Calculated properties

We ran r2SCAN on a neutral Ge vacancy in Cs2GeI4 [I4/mmm] (35-atom cell) and found that its mean radial displacement of the defect's first coordination shell (positive outward) is 0.105 Å and its greatest distance moved by any host atom is 0.206 Å.

When Fe₃Co₄Ga [P4/mmm] is calculated with PBEsol+DMFT, the largest lasting magnetic moment of any d shell in the paramagnetic regime is 2.512 Bohr magnetons and the maximum instantaneous local moment of a d shell is 2.746 Bohr magnetons.

We ran r2SCAN+D3(BJ) on the BaSrPt(112̄0) surface [P3m1] (8.8 Å thick layer) and found that its electron work function is 2.54 eV.

When the YWO₄(010) surface [C2/c] (5.5 Å thick layer) is calculated with PBEsol (remark: doubtful: the cell's symmetry or starting geometry may have kept it from a lower structure), the DOS within ~0.2 eV of EF is 0.748 states/eV per atom.

When the (0001) surface of Mg2In7 [P-31m] (14.4 Å film) is calculated with HSE06, the electron work function is 4.07 eV.

When FePt₂Ga [I4/mmm] is calculated with r2SCAN+rVV10, the DOS within ~0.4 eV of EF is 0.445 states/eV per atom, the spin polarization around the Fermi energy is -53.29 % and the maximum spin magnetic moment on a single atom is 3.242 Bohr magnetons.

We ran LDA on the Mg₂Sc₃Cu(110) surface [P4/mmm] (6.9 Å thick layer) (remark: doubtful: it includes the strain energy of another functional's geometry) and found that its surface energy per unit area is 1.24 J/m^2.

We ran HSE06 on Co substituting for Zn in zinc-blende ZnS [F-43m] (1 in 27) and found that its cell spin magnetic moment is 3 Bohr magnetons and its maximum spin magnetic moment on a single atom is 2.520 Bohr magnetons.

We ran BEEF-vdW on Mg₃Ni₂O₆ [I4/mmm] and found that its magnetization M is 0.16 μB/atom.

We ran r2SCAN+D3(BJ) on a two-dimensional crystal of Ta₂TiPt₂Se₁₀ [Cm] (1L nanosheet) and found that its energy of cleavage is 0.44 J/m^2.

We ran HSE06 on S on the As site (site 2 of 4) in ordered GaAs₀.₆₂₅Sb₀.₃₇₅ [P4̄] (substitution level 1/10) and found that its computed maximum bandgap in the neighbourhood of the Fermi energy is 0.713 eV and its computed occupied-unoccupied gap is 0.000 eV.

We ran HSE06 on a neutral As self-interstitial in Ga₃Al₃As₂Sb₄ [Pmm2] (24-atom supercell, referenced to the pure elements) (remark: doubtful: it includes the strain energy of another functional's geometry) and found that its E_f is 2.53 eV.